{"compound": "Rh5Ru", "space_group": "Cmmm", "method": "r²SCAN", "volume-specific absorption cross-section σ_abs/V of a small sphere in H₂O (400–700 nm) [μm²/μm³]": 5.9, "volume-specific absorption cross-section σ_abs/V of a small sphere in H₂O (700–1350 nm) [μm²/μm³]": 1.4}